Co2FeAl (Fm-3m), Sn substituting for Al, 1 in 8 | LDA (remark: doubtful) | density of states within about 0.4 eV of the Fermi level: 0.769 states/eV per atom | spin polarisation near the Fermi level: -42.77 %
monoclinic WMo2Ge3Si3 (Cm) | r²SCAN | density of states within about 0.4 eV of the Fermi level: 0.140 states/eV per atom
Ti3Pd5 (P4/mmm), Ta substituting for Ti (next to 9 Pd and 5 Ti), 1 in 12 | r²SCAN | density of states within about 0.4 eV of the Fermi level: 0.707 states/eV per atom
trigonal Hf3Ni4Si2 (P31m), Vac_Hf^0, 27-site supercell | r²SCAN | density of states within about 0.4 eV of the Fermi level: 0.694 states/eV per atom
TiFe7 (Im-3m) | PBEsol (remark: doubtful) | density of states within about 0.4 eV of the Fermi level: 0.817 states/eV per atom | spin polarisation near the Fermi level: 21.69 % | largest spin moment on one atom: 2.175 μB
MoPd2 (I4/mmm) | HSEsol | density of states within about 0.4 eV of the Fermi level: 0.578 states/eV per atom
orthorhombic Pd8In2Bi (Cmmm), Zn_In, on 1 of 6 sublattice sites | rev-vdW-DF2 | density of states within about 0.4 eV of the Fermi level: 0.556 states/eV per atom
B2 CoFe (Pm-3m), vanadium-for-Co substitution, on 1 of 16 sublattice sites | PBEsol (remark: doubtful) | density of states within about 0.4 eV of the Fermi level: 0.944 states/eV per atom | spin polarisation near the Fermi level: -57.41 % | net spin moment of the cell: 66.58 μB | largest spin moment on one atom: 2.691 μB
Au8Al3 (R-3c), Pb substituting for Al (site 3 of 3), 1 in 12 | optB86b-vdW | density of states within about 0.4 eV of the Fermi level: 0.221 states/eV per atom
omega-Ti, Ni_Ti (14-fold site), on 1 of 36 sublattice sites | PBEsol | density of states within about 0.4 eV of the Fermi level: 1.170 states/eV per atom
trigonal BaRuSbO6 (P312), Cu_i^0, 27-site supercell | PBEsol | density of states within about 0.4 eV of the Fermi level: 0.286 states/eV per atom | spin polarisation near the Fermi level: -11.71 % | net spin moment of the cell: 8.001 μB | largest spin moment on one atom: 1.595 μB
trigonal LaGa2Ge2 (P-3m1) | HISS | density of states within about 0.4 eV of the Fermi level: 0.253 states/eV per atom
tetragonal Sc2Pd2Sn (P4/mbm) | MS0 | density of states within about 0.4 eV of the Fermi level: 0.507 states/eV per atom
rhombohedral Mg2Pd3Sn2 (R3m) | r²SCAN | density of states within about 0.4 eV of the Fermi level: 0.363 states/eV per atom
tetragonal Mg2WPd9 (P4/mmm), Vac_Mg^0, 48-site supercell | PBEsol | density of states within about 0.4 eV of the Fermi level: 0.753 states/eV per atom
PaO2 (Fm-3m), Nb substituting for Pa, 1 in 8 | HSE06 | density of states within about 0.4 eV of the Fermi level: 0.415 states/eV per atom
triclinic Ir2Rh3 (P-1), Vac_Rh^0 (site 1 of 3), 30-site supercell | r²SCAN | density of states within about 0.4 eV of the Fermi level: 1.119 states/eV per atom
triclinic Ta5Ni4P4 (P-1), Al_Ni, on 1 of 8 sublattice sites | HSE06 | density of states within about 0.4 eV of the Fermi level: 0.256 states/eV per atom
monoclinic Ta2Mo4C3 (C2/m) | LDA | density of states within about 0.4 eV of the Fermi level: 0.446 states/eV per atom
cubic TiAg3 (Fm-3m) | r²SCAN | density of states within about 0.4 eV of the Fermi level: 0.801 states/eV per atom
Ta4AlC3 MAX phase, Cd_Al, dopant: Cd, 25% | OFR2 | density of states within about 0.4 eV of the Fermi level: 0.291 states/eV per atom
Hf2Zr2N3 (P-1), C substituting for N (next to 2 Hf and 4 Zr), 1 in 12 | r²SCAN | density of states within about 0.4 eV of the Fermi level: 0.351 states/eV per atom
Pt3Al (I4/mcm), Pd substituting for Al, 12.5% Pd | r²SCAN+SOC | density of states within about 0.4 eV of the Fermi level: 0.718 states/eV per atom
monoclinic Mg2Y3Au2AgIn (Cm) | WC | density of states within about 0.4 eV of the Fermi level: 0.674 states/eV per atom